Simulation summary

Compound & Case & Functional & Remark & Result \\
\hline
OH-terminated amorphous SiO2 (4.1 OH nm⁻²) & MoF6 adsorbed on a full inhibitor layer of (dimethylamino)trimethylsilane (bound by SiMe3(NMe2) + H* → SiC3H9* + C2H7N; 2.8 per nm²), surface cell area 1.45 nm², p = 10 Pa & transition-state theory on optB88-vdW//r2SCAN+rVV10 & not checked against measurements; one patch of a glass that a learned potential made; the slab has a lower form; with estimated vibrations & log10 of the equilibrium fractional coverage by the intact molecule, ignoring reactions (400 °C) -8.9 \\
gaseous IrCp(CO)(NH3)⁺ & doublet, cation of: ammine(carbonyl)(cyclopentadienyl)iridium & ωB97X-D3(BJ) & - & shortest Ir-C distance (center to ligand) 1.900 Å; longest Ir-C distance (center to ligand) 2.245 Å; Ir-N distance 2.137 Å; C-Ir-Cp angle 131 degrees; C-Ir-N angle 95 degrees; Cp-Ir-N angle 134 degrees \\
reduced-density amorphous InGaZnO4 (ρ = 5.24 g cm⁻³) & O atom (bonded to 1 In, 1 Ga and 1 Zn; 3.15 Å from the defect) at interstitial H (charge -1; as H on metal; nearest metals Ga at 1.6 Å, Zn at 1.8 Å, Ga at 3.0 Å, Zn at 3.2 Å and Ga at 3.3 Å) & HSE06 on r2SCAN geometries & such values missed their lab check; a learned potential made the glass; usually not the lowest form at this charge & quadrupole coupling C_Q of ¹⁷O -4.85 MHz \\
Ni(CO)4 adsorbate on a Ni/Si-terminated NiSi(010) slab (bulk axes b < a < c) & - & optB88-vdW//rev-vdW-DF2 & the same calculation in rev-vdW-DF2 missed its lab check on binding energies & harmonic free energy of adsorption at 10 Pa (200 °C) -0.08 eV; harmonic free energy of adsorption at 10 Pa (300 °C) 0.22 eV; harmonic free energy of adsorption at 10 Pa (400 °C) 0.51 eV \\
gas-phase reaction Al(C2H5)F2 → Al(C2H5)F + F & - & a collision-limit estimate on CCSD(T)//PBE0-D3(BJ) with Lindemann falloff & not checked against measurements & log10 of an upper bound on the rate constant in s⁻¹ (300 °C, in 100 Pa of N2) -43.1 \\
previously adsorbate-free (110) face of rutile-structure TiO2 in which 2 bromine atoms take the place of each of 2.6 oxygen atoms per nm² & lateral cell area of 1.15 nm² & r2SCAN+rVV10 & a rebuilt layer, which a real surface needn't reach; sensitive to the slab's thickness & number of broken back bonds in the cell 1 \\
gaseous SnCl(NH2)2 & name: diamidochlorotin & r2SCAN-D4//ωB97X-D3(BJ) & not checked against measurements & vertical ionization energy 8.03 eV; adiabatic ionization energy 7.47 eV; vertical electron affinity 1.72 eV; adiabatic electron affinity 2.59 eV; anion vertical detachment energy 3.29 eV \\
dissociative (e,2e) ionization of gas-phase Si(CF3)Cl2 to CF3⁺ and neutral SiCl2 & - & ωB97M-V//ωB97X-D3(BJ) & not checked against measurements & thermochemical threshold energy at 0 K 10.53 eV \\
the gas-phase dissociative electron attachment e⁻ + Al(acac)2 → Al(acac)⁻ + acac & acac: acetylacetonato & r2SCAN-D4//ωB97X-D3(BJ) & not checked against measurements & thermochemical threshold energy at 0 K 4.30 eV \\
Pt(111) with 0.25 ML of adsorbed O & - & r2SCAN+rVV10 & the program warned about an electronic state; the added element's arrangement is assumed & d-band centre of top-layer Pt relative to the Fermi level -2.73 eV \\
SiO2 on Si0.75Ge0.25(001) pseudomorphic to Si & Si atom (bonded to 1 H at 1.48 Å and 3 Si at 2.36 to 2.42 Å; 0.8 Å into the Si0.75Ge0.25 from the interface) in a stack & PBEsol ΔSCF on HSE06 geometries & atoms' shifts narrowly missed their lab check; one small model of the interface; the alloy is an ordered stand-in; the frozen core made Si's shifts 12% too large in test molecules & core-level Si 2p binding-energy shift (relative to the mean line inside the Si0.75Ge0.25) 0.08 eV; initial-state part of the Si 2p shift (relative to the mean line inside the Si0.75Ge0.25) -0.12 eV; final-state (screening) part of the Si 2p shift (relative to the mean line inside the Si0.75Ge0.25) 0.20 eV \\
Cl atom loss from gaseous HfHCl to form HfH & - & PBE0-D3(BJ)//ωB97X-D3(BJ) & not checked against measurements & bond dissociation energy at 0 K 5.25 eV \\
4-atom tin nucleus on clean TiN(111) (Ti-terminated) & energetically preferred 3D or upright adsorption geometry & PBEsol & the slab's magnetism may be an artefact & shortest Sn-Sn distance within the cluster 2.90 Å; shortest distance to a surface Ti atom 2.64 Å; net Bader charge on the cluster -1.61 e; net Hirshfeld spin moment on the cluster 0.0 μB; adhesion energy against the free cluster frozen in this shape (positive if bound) 9.92 eV \\
m-Hf0.5Zr0.5O2 (space group P21/c) with substitutional Y at 6.25% and Gd at 6.25% of cation sites plus charge-compensating vacancies at 3.12% of O sites & zero external stress, random alloy modelled by one Hf14Zr14Y2Gd2O62 SQS & r2SCAN & not checked against measurements & mean optical permittivity 4.57 \\
iPrOH adsorbed on bare RuO2(110) & molecularly adsorbed at 0.85 per nm² & r2SCAN+rVV10 & the slab's magnetism is unchecked; the slab's magnetism is probably much exaggerated & shortest bond from adsorbate O to surface Ru 2.13 Å; shortest hydrogen bond (O-H···O, from the adsorbate's H to the acceptor) 1.88 Å; largest change in C-O bond length on adsorption 0.029 Å; largest change in O-H bond length on adsorption 0.028 Å; largest change in C-H bond length on adsorption 0.015 Å \\
near-interfacial nitrogen vacancy in the SiO2/GaN(1-100) system & 1.8 Å from interface 2 on the GaN side, site with 4 Ga neighbors & HSE06 & one site in one model; one charge is only metastable; the defect moves or rebonds away from this site; this method missed its lab check; includes rebonding & vertical level above valence band of GaN (charge 0 to +1) 1.96 eV; relaxation energy after the vertical transition (charge 0 to +1) 2.20 eV; mass-weighted displacement ΔQ between the charge states (+1/0) 13.5 amu^½ Å \\